Computed values

When FeCo2B [Pnma] is calculated with r2SCAN meta-GGA, the elastic stiffness C11 is 329 GPa, the elastic stiffness C12 is 182 GPa, the elastic stiffness C13 is 159 GPa, the elastic stiffness C22 is 383 GPa, the elastic stiffness C23 is 165 GPa and the elastic stiffness C33 is 379 GPa.

When Y4CoCu3 [P4/mmm] is calculated with r2SCAN meta-GGA, the saturation magnetic polarisation Js is 0.062 T and the electron spin polarisation at εF is -1 %.

We ran r2SCAN+rVV10 on LaI2F [R3m] and found that its electron effective mass is 1.80 m_e.

When Zn2Mn3O8 [P63mc] is calculated with r2SCAN+U, the Curie temperature TC is 47 K, the molecular-field ordering temperature is 111 K, the Weiss constant θ is 111 K, the spin-wave bandwidth is 34 meV, the spin-wave exchange stiffness D is 14 meV Å² and the exchange stiffness constant is 0.38 pJ/m.

When Rb3Co2PaO6 [C2/m] is calculated with HSE06 hybrid DFT, the calculated band gap Eg is 3.94 eV.

We ran r2SCAN+U on LiVO(PO4)·2H2O [Cmce] and found that its me*[100] is 4.7 m_e and its effective mass of electrons along the crystallographic b axis is 6.3 m_e.

We ran HSE06 hybrid DFT on Ag2MgBr4 [I-42m] and found that its calculated minimum vertical gap between the valence and conduction bands is 3.49 eV and its calculated band-gap energy (incl. SOC) is 3.43 eV.

When Zr3Pt12Al [P4/mmm] is calculated with r2SCAN meta-GGA, the L* is 80, the a* is 4, the CIE b* is -3 and the C*ab is 4.

We ran r2SCAN meta-GGA on Ba2AgGa2 [C2/m] and found that its density of electronic states at εF is 0.55 per eV per atom.

We ran r2SCAN+rVV10 on Rb3CuS2 [R-3c] and found that its bulk elastic modulus is 21 GPa.

When K2Pb2Ti2O7 [P-3] is calculated with r2SCAN meta-GGA, the ab-plane hole mass is 1.4 m_e and the hole effective mass along c is 1.4 m_e.

We ran r2SCAN meta-GGA on Mn4AuGeN2 [P-6m2] and found that its net magnetization is 0.00 Bohr magnetons per atom.